Computed values

Formula & Case & Functional & Remark & Bader charge on the reacting W atom in the transition state [e] & Bader charge on the reacting Hf atom in the transition state [e] & Bader charge on the reacting C atom in the transition state [e] \\
\hline
clean W(110) & reaction HfCp2Me2 → Hf(C5H5)2Me* + Me* (HfCp2Me2 = bis(cyclopentadienyl)dimethylhafnium) at a full inhibitor layer of pyridine (bound by pyridine → C5H4N* + ½ H2; 4.7 per nm²), less one molecule per cell,, 1.48 nm² periodic slab model & r2SCAN+rVV10 & an unconfirmed saddle & 0.55 & 2.04 & -0.36 \\